Simulation summary

* zinc-blende ZnS [F-43m], +4.5% shear strain between [110] and [001]: BLYP+D3(BJ) strain energy per atom 5.898 meV/atom, shear stress τ 2.153 GPa